Computed values

copper chromium oxide (Cu3Cr4O12) in Im-3 by r2SCAN+U => volume 9.6 Å³/atom
rubidium manganese tin chloride (Rb4Mn3SnCl12) in Im-3m by r2SCAN+U+rVV10 => volume 27.4 Å³/atom
FeCo2GeO6 in R3 by r2SCAN+U => volume 9.6 Å³/atom
intermetallic Sc4CoIr2Zn in R-3m by r2SCAN => volume 16.8 Å³/atom
yttrium scandium aluminum sulfide (YSc2AlS6) in R3 by r2SCAN => volume 21.2 Å³/atom
C8H24N2O4S in P4_2/nmc by r2SCAN+rVV10 => volume 7.6 Å³/atom
cesium thallium lead chloride (CsTlPb2Cl6) in Amm2 by r2SCAN+rVV10 => volume 33.7 Å³/atom
Al2Ir2CoMnV2 in P-4m2 by r2SCAN => volume 13.2 Å³/atom
Y3CTe in Cmcm by r2SCAN => volume 23.5 Å³/atom
silver manganese selenide (AgMnSe2) in P3m1 by r2SCAN => volume 21.8 Å³/atom
rubidium silver iron chloride (Rb3Ag2FeCl9) in P-3m1 by r2SCAN+U+rVV10 => volume 25.6 Å³/atom
ordered Mg0.2Zn0.8Ni in P4/mmm by r2SCAN => volume 12.0 Å³/atom
intermetallic Sc6Cu5 in Immm by r2SCAN => volume 18.1 Å³/atom
C13H15ClO in P-1 by r2SCAN+rVV10 => volume 9.1 Å³/atom
lanthanum nickel palladium germanide (La2NiPd3Ge4) in P-4m2 by r2SCAN => volume 19.0 Å³/atom
intermetallic Fe13Ga9 in C2/m by r2SCAN => volume 13.0 Å³/atom